formula  case  functional  remark  result
amorphous TiB<sub>2</sub>  nspin = 1, connectivity from covalent radii with 0.45 Å tolerance on their sum  DFT-r2SCAN  a learned potential made the glass  mean B-B coordination number 3.30; mean number of Ti nearest neighbours per B atom 5.21; mean number of B nearest neighbours per Ti atom 10.42; mean Ti-Ti coordination number 7.38
amorphous Ti<sub>38</sub>B<sub>25</sub>N<sub>37</sub>  nspin = 1, connectivity from covalent radii with 0.45 Å tolerance on their sum  DFT-r2SCAN  a learned potential made the glass  mean B-B coordination number 1.42; mean number of N nearest neighbours per B atom 1.22; mean number of Ti nearest neighbours per B atom 4.91; mean number of B nearest neighbours per N atom 0.81; mean number of Ti nearest neighbours per N atom 4.15; mean number of B nearest neighbours per Ti atom 3.27